Calculated properties

substitutional Br at the Mo site 0.6 Å below the Si-terminated Mo3Si(110) surface, Br relaxes off the site
functional: rev-vdW-DF2
remark: this method missed its lab check on pure metals; metastable, as the impurity lies lower away from the site
substitution energy (Br taken from gaseous HBr minus ½ H2, Mo returned to solid Mo): 0.94 eV
segregation energy (from the like site 4.1 Å deep, negative if this site is favored): -3.55 eV

Zr in place of one Si atom 6.1 Å below the Si-terminated CoSi2(111) surface
functional: RPBE on rescaled rev-vdW-DF2 geometries
remark: the same calculation in rev-vdW-DF2 missed its lab check on pure metals; the thin clean slab is slightly more stable with its upper planes slid
substitution energy (Zr taken from solid Zr, Si returned to solid Si): 0.50 eV

single C-for-Ni substitution 4.2 Å under the mixed Al–Ni termination of NiAl(110), C relaxes off the site
functional: BEEF-vdW on rescaled rev-vdW-DF2 geometries
remark: the same calculation in rev-vdW-DF2 missed its lab check on pure metals
substitution energy (C taken from gaseous CH4 minus 2 H2, Ni returned to ferromagnetic solid Ni): 4.75 eV

Cl substituting for one Mo atom at a depth of 1.7 Å in Si-terminated hexagonal MoSi2(10-11), Cl relaxes off the site
functional: RPBE on rescaled rev-vdW-DF2 geometries
remark: the same calculation in rev-vdW-DF2 missed its lab check on pure metals; a host atom moved far off its site; metastable, as a structure with a displaced host atom lies lower
substitution energy (Cl taken from gaseous HCl minus ½ H2, Mo returned to solid Mo): 2.32 eV

F substituting for one Al atom in the top layer of Al/Ru-terminated RuAl(110), F relaxes off the site
functional: RPBE on rescaled rev-vdW-DF2 geometries
remark: the same calculation in rev-vdW-DF2 missed its lab check on pure metals
substitution energy (F taken from gaseous HF minus ½ H2, Al returned to solid Al): 2.22 eV
segregation energy (from the like site 4.2 Å deep, negative if this site is favored): -3.79 eV

one P-for-Si substitution 0.5 Å deep in tetragonal WSi2(112) with Si termination
functional: r2SCAN+rVV10 on rescaled rev-vdW-DF2 geometries
remark: the same calculation in rev-vdW-DF2 missed its lab check on pure metals
substitution energy (P taken from gaseous PH3 minus 3/2 H2, Si returned to solid Si): -0.61 eV
segregation energy (from the like site 4.4 Å deep, negative if this site is favored): -0.55 eV

Al in place of one Ni atom 4.0 Å below the Ni/Si-terminated NiSi(111) surface, axes b < a < c
functional: r2SCAN+rVV10 on rescaled rev-vdW-DF2 geometries
remark: the same calculation in rev-vdW-DF2 missed its lab check on pure metals
substitution energy (Al taken from solid Al, Ni returned to ferromagnetic solid Ni): 2.03 eV

Ag in place of one Ir atom 4.4 Å below the Al/Ir-terminated IrAl(110) surface
functional: r2SCAN+rVV10 on rescaled rev-vdW-DF2 geometries
remark: the same calculation in rev-vdW-DF2 missed its lab check on pure metals
substitution energy (Ag taken from solid Ag, Ir returned to solid Ir): 2.49 eV